Calculated properties

Q: What does mBEEF give for In substituting for Nb in δ′-NbN in P63/mmc (1 in 18) (remark: doubtful: it includes the strain energy of another functional's geometry)?
A: The substitution energy is 4.89 eV.

Task: estimate the HSE12s result for Ti2Nb4CN5 in P1.
Answer: density of states N(E) averaged over approximately EF ± 0.4 eV 0.345 states/eV per atom